Calculated properties

clean Cu(111) surface, surface Cu atom (bonded to 9 Cu, and to O of the adsorbate; 0.1 Å above the adsorbate-free surface's top heavy atom; one of 7 alike) beside the adsorbed product of the step RuO4 → RuO3* + O*, coverage 1.14 per nm² | r2SCAN+rVV10 (remark: the product may have lower forms) | shortest bond length Cu-Cu 2.47 Å | longest bond length Cu-Cu 2.63 Å | bond length Cu-O (to the adsorbate) 1.99 Å